Simulation summary

According to r2SCAN meta-GGA, tetragonal Sc5PtIn4 in No. 123 has a ratio of absorption cross-section to particle volume for a small sphere suspended in water at wavelengths of 400 to 700 nm of 16 μm²/μm³ and a ratio of absorption cross-section to particle volume for a small sphere suspended in water at wavelengths of 700 to 1350 nm of 7.4 μm²/μm³.